DFT results

Calculations on C9H12N2O4 in P21 with r2SCAN + spin-orbit coupling yield a spin splitting ΔE_VB of 0.00 meV and a conduction band spin-splitting energy of 0.00 meV. With r2SCAN + spin-orbit coupling, we obtain for Rb2MgH3F in Immm a spin splitting ΔE_VB of 0.00 meV, a valence-band linear Rashba/Dresselhaus spin-splitting coefficient of 0.00 eV Å, a conduction band spin-splitting energy of 0.00 meV and a linear spin-splitting coefficient of the conduction band of 0.00 eV Å. Calculations on C13H13F3O3S in Cc with r2SCAN + spin-orbit coupling yield a spin splitting ΔE_VB of 0.00 meV and a conduction band spin-splitting energy of 0.00 meV. Calculations on CsNa(NO3)2 in C2/c with r2SCAN + spin-orbit coupling yield a spin splitting ΔE_VB of 0.00 meV, a valence-band linear Rashba/Dresselhaus spin-splitting coefficient of 0.00 eV Å, a conduction band spin-splitting energy of 0.00 meV and a linear spin-splitting coefficient of the conduction band of 0.00 eV Å. With r2SCAN + spin-orbit coupling, we obtain for (C8H12N2)(C2H2O4) in P-1 a spin splitting ΔE_VB of 0.00 meV, a valence-band linear Rashba/Dresselhaus spin-splitting coefficient of 0.00 eV Å, a conduction band spin-splitting energy of 0.00 meV and a linear spin-splitting coefficient of the conduction band of 0.00 eV Å. With r2SCAN + spin-orbit coupling, we obtain for CsRbP3 in Fmmm a spin splitting ΔE_VB of 0.00 meV, a valence-band linear Rashba/Dresselhaus spin-splitting coefficient of 0.00 eV Å, a conduction band spin-splitting energy of 0.00 meV and a linear spin-splitting coefficient of the conduction band of 0.00 eV Å. Calculations on KAu2SbS4 in I222 with r2SCAN + spin-orbit coupling yield a spin splitting ΔE_VB of 35 meV, a valence-band linear Rashba/Dresselhaus spin-splitting coefficient of 0.27 eV Å, a conduction band spin-splitting energy of 12 meV and a linear spin-splitting coefficient of the conduction band of 0.19 eV Å. Calculations on potassium yttrium pyrophosphate in P21/c with r2SCAN + spin-orbit coupling yield a spin splitting ΔE_VB of 0.00 meV, a valence-band linear Rashba/Dresselhaus spin-splitting coefficient of 0.00 eV Å, a conduction band spin-splitting energy of 0.00 meV and a linear spin-splitting coefficient of the conduction band of 0.00 eV Å. Calculations on C12H8N2O4Pd in P21/c with r2SCAN + spin-orbit coupling yield a spin splitting ΔE_VB of 0.00 meV, a valence-band linear Rashba/Dresselhaus spin-splitting coefficient of 0.00 eV Å, a conduction band spin-splitting energy of 0.00 meV and a linear spin-splitting coefficient of the conduction band of 0.00 eV Å. Calculations on Ba3O2S in P-3m1 with r2SCAN + spin-orbit coupling yield a spin splitting ΔE_VB of 0.00 meV, a valence-band linear Rashba/Dresselhaus spin-splitting coefficient of 0.00 eV Å, a conduction band spin-splitting energy of 0.00 meV and a linear spin-splitting coefficient of the conduction band of 0.00 eV Å. Calculations on C10H14N8O4S2 in P21/c with r2SCAN + spin-orbit coupling yield a spin splitting ΔE_VB of 0.00 meV, a valence-band linear Rashba/Dresselhaus spin-splitting coefficient of 0.00 eV Å, a conduction band spin-splitting energy of 0.00 meV and a linear spin-splitting coefficient of the conduction band of 0.00 eV Å. With r2SCAN + spin-orbit coupling, we obtain for C26H32B2N2P2 in P-1 a spin splitting ΔE_VB of 0.00 meV, a valence-band linear Rashba/Dresselhaus spin-splitting coefficient of 0.00 eV Å, a conduction band spin-splitting energy of 0.00 meV and a linear spin-splitting coefficient of the conduction band of 0.00 eV Å. With r2SCAN + spin-orbit coupling, we obtain for tantalum pentoxide in Pbam a spin splitting ΔE_VB of 0.00 meV, a valence-band linear Rashba/Dresselhaus spin-splitting coefficient of 0.00 eV Å, a conduction band spin-splitting energy of 0.00 meV and a linear spin-splitting coefficient of the conduction band of 0.00 eV Å. Calculations on Sc2(SO3)3 in P63/m with r2SCAN + spin-orbit coupling yield a spin splitting ΔE_VB of 0.00 meV, a valence-band linear Rashba/Dresselhaus spin-splitting coefficient of 0.00 eV Å, a conduction band spin-splitting energy of 0.00 meV and a linear spin-splitting coefficient of the conduction band of 0.00 eV Å. With r2SCAN + spin-orbit coupling, we obtain for Ba2MgTe3 in Pnma a spin splitting ΔE_VB of 0.00 meV, a valence-band linear Rashba/Dresselhaus spin-splitting coefficient of 0.00 eV Å, a conduction band spin-splitting energy of 0.00 meV and a linear spin-splitting coefficient of the conduction band of 0.00 eV Å. With r2SCAN + spin-orbit coupling, we obtain for Pb3MgCl8 in R-3m a spin splitting ΔE_VB of 0.00 meV, a valence-band linear Rashba/Dresselhaus spin-splitting coefficient of 0.00 eV Å, a conduction band spin-splitting energy of 0.00 meV and a linear spin-splitting coefficient of the conduction band of 0.00 eV Å. With r2SCAN + spin-orbit coupling, we obtain for FrPb(CO3)F in P-6m2 a spin splitting ΔE_VB of 11 meV and a conduction band spin-splitting energy of 320 meV. Calculations on LiAcPH in P4/nmm with r2SCAN + spin-orbit coupling yield a spin splitting ΔE_VB of 0.00 meV, a valence-band linear Rashba/Dresselhaus spin-splitting coefficient of 0.00 eV Å, a conduction band spin-splitting energy of 0.00 meV and a linear spin-splitting coefficient of the conduction band of 0.00 eV Å. With r2SCAN + spin-orbit coupling, we obtain for calcium carbide in Immm a spin splitting ΔE_VB of 0.00 meV, a valence-band linear Rashba/Dresselhaus spin-splitting coefficient of 0.00 eV Å, a conduction band spin-splitting energy of 0.00 meV and a linear spin-splitting coefficient of the conduction band of 0.00 eV Å. Calculations on C11H16O8 in P21 with r2SCAN + spin-orbit coupling yield a spin splitting ΔE_VB of 0.00 meV and a conduction band spin-splitting energy of 0.00 meV. Calculations on C12H12F6N2O4Si in P21/c with r2SCAN + spin-orbit coupling yield a spin splitting ΔE_VB of 0.00 meV, a valence-band linear Rashba/Dresselhaus spin-splitting coefficient of 0.00 eV Å, a conduction band spin-splitting energy of 0.00 meV and a linear spin-splitting coefficient of the conduction band of 0.00 eV Å. With r2SCAN + spin-orbit coupling, we obtain for NaZn(OH)3 in P42bc a spin splitting ΔE_VB of 0.00 meV and a conduction band spin-splitting energy of 0.00 meV. With r2SCAN + spin-orbit coupling, we obtain for C2H6Cl3O2Ta in P-1 a spin splitting ΔE_VB of 0.00 meV, a valence-band linear Rashba/Dresselhaus spin-splitting coefficient of 0.00 eV Å, a conduction band spin-splitting energy of 0.00 meV and a linear spin-splitting coefficient of the conduction band of 0.00 eV Å. With r2SCAN + spin-orbit coupling, we obtain for Cu2C4N2H3SCl in P-1 a spin splitting ΔE_VB of 0.00 meV, a valence-band linear Rashba/Dresselhaus spin-splitting coefficient of 0.00 eV Å, a conduction band spin-splitting energy of 0.00 meV and a linear spin-splitting coefficient of the conduction band of 0.00 eV Å. With r2SCAN + spin-orbit coupling, we obtain for Li3GaSiO5 in Pna21 a spin splitting ΔE_VB of 0.00 meV and a conduction band spin-splitting energy of 0.00 meV. With r2SCAN + spin-orbit coupling, we obtain for ZnSnGe2Cl8 in P-1 a spin splitting ΔE_VB of 0.00 meV, a valence-band linear Rashba/Dresselhaus spin-splitting coefficient of 0.00 eV Å, a conduction band spin-splitting energy of 0.00 meV and a linear spin-splitting coefficient of the conduction band of 0.00 eV Å. Calculations on C32H32N2O4Zn in C2 with r2SCAN + spin-orbit coupling yield a spin splitting ΔE_VB of 0.00 meV and a conduction band spin-splitting energy of 0.00 meV. Calculations on Zn2AlAsO6 in C2/c with r2SCAN + spin-orbit coupling yield a spin splitting ΔE_VB of 0.00 meV, a valence-band linear Rashba/Dresselhaus spin-splitting coefficient of 0.00 eV Å, a conduction band spin-splitting energy of 0.00 meV and a linear spin-splitting coefficient of the conduction band of 0.00 eV Å. Calculations on K5AuO2Br2 in Pbam with r2SCAN + spin-orbit coupling yield a spin splitting ΔE_VB of 0.00 meV, a valence-band linear Rashba/Dresselhaus spin-splitting coefficient of 0.00 eV Å, a conduction band spin-splitting energy of 0.00 meV and a linear spin-splitting coefficient of the conduction band of 0.00 eV Å. With r2SCAN + spin-orbit coupling, we obtain for Al9Si2O16(BO3) in Cm a spin splitting ΔE_VB of 0.00 meV and a conduction band spin-splitting energy of 0.00 meV. With r2SCAN + spin-orbit coupling, we obtain for Sr17Ge6N14 in P-1 a spin splitting ΔE_VB of 0.00 meV, a valence-band linear Rashba/Dresselhaus spin-splitting coefficient of 0.00 eV Å, a conduction band spin-splitting energy of 0.00 meV and a linear spin-splitting coefficient of the conduction band of 0.00 eV Å. Calculations on TlCu2AsCl6 in R-3 with r2SCAN + spin-orbit coupling yield a spin splitting ΔE_VB of 0.00 meV, a valence-band linear Rashba/Dresselhaus spin-splitting coefficient of 0.00 eV Å, a conduction band spin-splitting energy of 0.00 meV and a linear spin-splitting coefficient of the conduction band of 0.00 eV Å.